Simulation summary

[transition-state theory on optB88-vdW//r2SCAN+rVV10] (0001)-oriented wurtzite ZnO with a hydroxyl-terminated surface carrying 5.6 bridged OH groups/nm², HfCl4 adsorbed on a full inhibitor layer of butanethiol (bound by BuSH + OH* → C4H9S* + H2O; 5.5 per nm²), surface cell area 1.44 nm² (remark: not checked against measurements; the polar slab has an unscreened field; with estimated vibrations): log10 of the rate coefficient for molecular desorption in s⁻¹ at 150 °C = 12.5
[transition-state theory on optB88-vdW//r2SCAN+rVV10] hydroxylated monoclinic ZrO2(-111), with 4.5 bridging OH per nm², carrying the product of O-H* + Mo(NMe2)4 → O-Mo(NMe2)3* + HNMe2, reaction Mo(NMe2)3* + H2 → MoH(NMe2)2* + HNMe2 (with further changes of bonds), supercell area 1.33 nm², p_gas = 10 Pa (remark: not checked against measurements; a barrierless path may exist; the precursor's own reaction is doubtful): log10 γ (γ = reaction probability per collision) at 250 °C = -11.9
[r2SCAN+rVV10] TiN(111), with a full layer of O in the places of the next N, and H on one O in three, reaction O-H* + Hf(OiPr)4 → O-Hf(OiPr)3* + iPrOH (Hf(OiPr)4 = tetraisopropoxohafnium), 1.62 nm² cell: transition-state Bader charge of the reacting H atom = 0.65 e, transition-state Bader charge of the reacting Hf atom = 2.69 e
[rev-vdW-DF2//r2SCAN+rVV10] bare tungsten(110), reaction Al(iBu)3 → Al(iBu)2* + iBu* (Al(iBu)3 = triisobutylaluminium) at a full inhibitor layer of aniline (bound by aniline → C6H6N* + ½ H2; 2.7 per nm²), surface cell area 1.48 nm² (remark: not checked against measurements; an unconfirmed saddle): apparent barrier (transition state vs. separated reactants) = 1.82 eV, barrier height measured from the adsorbed state = 3.00 eV, ΔE‡ shift of the TS level by the inhibitor (inhibited − uninhibited, best site on each) = 4.41 eV
[optB88-vdW//r2SCAN+rVV10] bare Cu(111), reaction Ru(chd)(CO)3 → Ru(CO)3* + chd* (Ru(chd)(CO)3 = tricarbonyl(1,3-cyclohexadiene)ruthenium) at a full inhibitor layer of pyridine (bound by pyridine → C5H4N* + ½ H2; 4.7 per nm²), less one molecule per cell,, 1.48 nm² cell (remark: not checked against measurements; from a constrained structure, not a true saddle; the inhibitors move aside, over an unknown barrier): apparent barrier (transition state vs. separated reactants) = 2.07 eV, barrier height measured from the adsorbed state = 2.93 eV, ΔE‡ shift of the TS level by the inhibitor (inhibited − uninhibited, best site on each) = 2.70 eV
[transition-state theory on r2SCAN+rVV10] amorphous SiO₂ with 4.1×10¹⁴ OH/cm², reaction O-[C10H23Si]* + HfCp(NMe2)3 → O-Hf(C5H5)(NMe2)2* + [C10H23Si]NMe2 (HfCp(NMe2)3 = (cyclopentadienyl)tris(dimethylamido)hafnium) at a full inhibitor layer of (dimethylamino)dimethyl(octyl)silane (bound by SiMe2(nOct)(NMe2) + H* → SiC10H23* + C2H7N; 2.8 per nm²), supercell area 1.45 nm², p_gas = 10 Pa (remark: not checked against measurements; a higher saddle may lie on the way; a spectator ligand has slipped on or left its metal; an unconfirmed saddle; one patch of a glass that a learned potential made; the separated products may be too high; the slab has a lower form; with estimated vibrations): log10 of the net rate per site in s⁻¹ at 150 °C, ignoring competing reactions = -36.7, log10 of the net rate per site in s⁻¹ at 250 °C, ignoring competing reactions = -30.6, log10 of the net rate per site in s⁻¹ at 350 °C, ignoring competing reactions = -26.5
[transition-state theory on HSE06-D3(BJ)//r2SCAN+rVV10] OH/H-terminated Si(100)-(2×1) (one of each per dimer, all OH on the same side of the dimer row), reaction Ru(tmm)(CO)3 → Ru(tmm)(CO)2* + CO (Ru(tmm)(CO)3 = tricarbonyl(trimethylenemethane)ruthenium) at a full inhibitor layer of (dimethylamino)trimethylsilane (bound by SiMe3(NMe2) + H* → SiC3H9* + C2H7N; 3.4 per nm²), less one molecule per cell,, supercell area 1.18 nm², p_gas = 10 Pa (remark: not checked against measurements; from a constrained structure, not a true saddle; with estimated vibrations): log10 of the net rate per site in s⁻¹ at 150 °C, ignoring competing reactions = -15.8, log10 of the net rate per site in s⁻¹ at 250 °C, ignoring competing reactions = -12.8, log10 of the net rate per site in s⁻¹ at 350 °C, ignoring competing reactions = -10.8
[transition-state theory on rev-vdW-DF2//r2SCAN+rVV10] β-Si₃N₄(0001) terminated with 6.0 Cl/nm² and 6.0 NH/nm², reaction Cl* + Hf(NMe2)4 → NMe2* + HfCl(NMe2)3 (Hf(NMe2)4 = tetrakis(dimethylamido)hafnium), supercell area 1.50 nm², p_gas = 10 Pa (remark: this method missed its lab check on sticking probabilities): activation energy for reaction out of the adsorbed state from the Arrhenius equation at 250 °C = 2.08 eV, log k (base 10, k in s⁻¹) for the surface reaction from the adsorbed state at 250 °C = -11.3, log10(k_rev/s⁻¹) at 250 °C = -17.5, log10 γ (γ = reaction probability per collision) at 250 °C = -26.5
[transition-state theory on rev-vdW-DF2//r2SCAN+rVV10] bare ruthenium(0001), reaction Ir(MeCp)(chd) → C12H14Ir* + H* (by C-H scission; Ir(MeCp)(chd) = (1,3-cyclohexadiene)(methylcyclopentadienyl)iridium), supercell area 1.01 nm², p_gas = 10 Pa (remark: this method missed its lab check on sticking probabilities; a higher saddle may lie on the way; assumes that the H is carried off; crowded by its periodic images; the adsorbed molecule has a nearly broken bond; with estimated vibrations): log10 of the net rate per site in s⁻¹ at 150 °C, ignoring competing reactions = 2.1, log10 of the net rate per site in s⁻¹ at 250 °C, ignoring competing reactions = 3.9, log10 of the net rate per site in s⁻¹ at 350 °C, ignoring competing reactions = 4.0, log10 of the net rate per site in s⁻¹ at 450 °C, ignoring competing reactions = 4.0
[transition-state theory on optB88-vdW//r2SCAN+rVV10] hydroxylated hexagonal La₂O₃(0001) (10.0 OH/nm²), reaction Ru(dmbd)(CO)3 → RuC9H10O3* (in which the surface's O-H bond parts; Ru(dmbd)(CO)3 = tricarbonyl(2,3-dimethylbutadiene)ruthenium), supercell area 1.20 nm², p_gas = 10 Pa (remark: r2SCAN+rVV10 missed its lab check on sticking probabilities; the product can fall back, so it assumes a further step that takes 1 s; the slab has a lower form; the surface has many forms, and lower ones may exist): log10 of the net rate per site in s⁻¹ at 150 °C, ignoring competing reactions = -2.8, log10 of the net rate per site in s⁻¹ at 250 °C, ignoring competing reactions = -5.5, log10 of the net rate per site in s⁻¹ at 350 °C, ignoring competing reactions = -7.3, log10 of the net rate per site in s⁻¹ at 450 °C, ignoring competing reactions = -8.5
[transition-state theory on rev-vdW-DF2//r2SCAN+rVV10] hydroxylated monoclinic HfO2(-111), with 2.3 terminal OH and 2.3 bridging OH per nm², reaction O-H* + MoF6 → O-MoF5* + HF (with that O pulled off the surface), 1.31 nm² cell, gas at 10 Pa (remark: this method missed its lab check on sticking probabilities; a lower path may exist; includes a rearrangement of the surface; the adsorbed and transition states count from slightly different forms of the surface; the adsorbed molecule has a nearly broken bond; with estimated vibrations): log10 of the net rate per site in s⁻¹ at 150 °C, ignoring competing reactions = 4.2, log10 of the net rate per site in s⁻¹ at 250 °C, ignoring competing reactions = 4.2, log10 of the net rate per site in s⁻¹ at 350 °C, ignoring competing reactions = 4.2, log10 of the net rate per site in s⁻¹ at 450 °C, ignoring competing reactions = 4.1
[transition-state theory on r2SCAN+rVV10] wurtzite CoO(0001) with 5.7 bridging OH per nm² (a model of cobalt's native oxide), carrying the product of MoO2Cl2 → MoO2Cl* + Cl*, H2 adsorbed, supercell area 1.40 nm², p_gas = 10 Pa (remark: not checked against measurements): log10 of the equilibrium site occupancy (fraction of sites) by the intact molecule at 250 °C, neglecting reactions = -7.1
[r2SCAN+rVV10] amorphous Ta₂O₅ with 4.7×10¹⁴ OH/cm², reaction O-H* + MoCp2H2 → O-MoH(C5H5)2* + H2 (MoCp2H2 = bis(cyclopentadienyl)dihydridomolybdenum), surface cell area 1.27 nm² (remark: this method missed its lab check on barriers; a lower path may exist; a structure isn't fully relaxed; one patch of a glass that a learned potential made; the slab has a lower form): barrier height measured from the adsorbed state = 1.40 eV, apparent barrier (transition state vs. separated reactants) = 0.07 eV
[transition-state theory on HSE06-D3(BJ)//r2SCAN+rVV10] native oxide of tungsten, modeled as amorphous WO₃ with 4.1 OH per nm², H2 adsorbed on a full inhibitor layer of acetic acid (bound by AcOH + OH* → C2H3O2* + H2O; 3.4 per nm²), supercell area 1.46 nm², p_gas = 10 Pa (remark: r2SCAN+rVV10 missed its lab check on layers' densities and losses; one patch of a glass that a learned potential made; the reference surface relaxed to a lower form): log10 of the equilibrium site occupancy (fraction of sites) by the intact molecule at 250 °C, neglecting reactions = -7.2
[transition-state theory on HSE06-D3(BJ)//r2SCAN+rVV10] amorphous MoO3 with 4.1 OH per nm² (a model of molybdenum's native oxide), carrying the product of O-H* + MoCl5 → O-MoCl4* + HCl (with that O pulled off the surface), reaction MoOCl4* + H2 → MoHOCl3* + HCl, 1.46 nm² cell, gas at 10 Pa (remark: not checked against measurements; an approximate top, which may be no true saddle; one patch of a glass that a learned potential made; the precursor's own reaction is doubtful; with estimated vibrations): log10 γ (γ = reaction probability per collision) at 250 °C = -15.1
[transition-state theory on optB88-vdW//r2SCAN+rVV10] 4H-SiC(0001) with 1 ML of H (one atop each surface Si), reaction Ru(PhEt)(Et-chd) → Ru(PhEt)* + Et-chd (Ru(PhEt)(Et-chd) = (1-ethyl-1,4-cyclohexadiene)(ethylbenzene)ruthenium), supercell area 0.98 nm², p_gas = 10 Pa (remark: r2SCAN+rVV10 missed its lab check on sticking probabilities; a lower path may exist; a structure isn't fully relaxed; crowded by its periodic images; on the hexagonally stacked one of this polytype's two terraces; the saddle may be that of another motion): activation energy for reaction out of the adsorbed state from the Arrhenius equation at 250 °C = 1.73 eV, log k (base 10, k in s⁻¹) for the surface reaction from the adsorbed state at 250 °C = -2.8, log10(k_rev/s⁻¹) at 250 °C = 5.0, log10 γ (γ = reaction probability per collision) at 250 °C = -11.9
[transition-state theory on HSE06-D3(BJ)//r2SCAN+rVV10] amorphous Al₂O₃ with 7.2×10¹⁴ OH/cm², reaction O-H* + MoO2(acac)2 → O-MoO2(acac)* + Hacac (MoO2(acac)2 = bis(acetylacetonato)dioxomolybdenum) at a full inhibitor layer of acetic acid (bound by AcOH + OH* → C2H3O2* + H2O; 5.4 per nm²), less one molecule per cell,, supercell area 1.11 nm², p_gas = 10 Pa (remark: not checked against measurements; one patch of a glass that a learned potential made; the inhibitors move aside, over an unknown barrier; the reference layer relaxed to a lower form; the slab has a lower form; with estimated vibrations): log10 of the net rate per site in s⁻¹ at 150 °C, ignoring competing reactions = -21.5, log10 of the net rate per site in s⁻¹ at 250 °C, ignoring competing reactions = -18.3, log10 of the net rate per site in s⁻¹ at 350 °C, ignoring competing reactions = -16.1
[transition-state theory on r2SCAN+rVV10] bare molybdenum(110), reaction [C8H17S]* + MoO2Cl2 → Cl* + [C8H17S]MoO2Cl at a full inhibitor layer of 1-octanethiol (bound by OctSH → C8H17S* + ½ H2; 5.9 per nm²), less one molecule per cell,, supercell area 1.54 nm², p_gas = 10 Pa (remark: not checked against measurements; from a constrained structure, not a true saddle; the reference layer relaxed to a lower form; the top may be a constrained point on the way into the layer; with estimated vibrations): log10 of the net rate per site in s⁻¹ at 250 °C, ignoring competing reactions = -13.6, log10 of the net rate per site in s⁻¹ at 400 °C, ignoring competing reactions = -9.2, log10 of the net rate per site in s⁻¹ at 550 °C, ignoring competing reactions = -6.5
[r2SCAN+rVV10] bare Pt(111), reaction C4H9S* → C4H8 + SH* at a full inhibitor layer of butanethiol (bound by BuSH → C4H9S* + ½ H2; 5.4 per nm²), 1.67 nm² cell (remark: the reference surface relaxed to a lower form): lower bound on the saddle-point imaginary frequency = 678 cm-1
[HSE06-D3(BJ)//r2SCAN+rVV10 with a CCSD(T) cluster correction] Si0.5Ge0.5(100)-(2×1), with one H on each dimer atom, reaction Ge-H* + MoCl5 → Ge-MoCl4* + HCl, 1.22 nm² cell (remark: not checked against measurements; one random arrangement of the alloy): energy of the adsorbed products relative to the separated reactants = -1.15 eV, reaction energy including product desorption, relative to the separated reactants = -1.04 eV, product desorption energy = 0.10 eV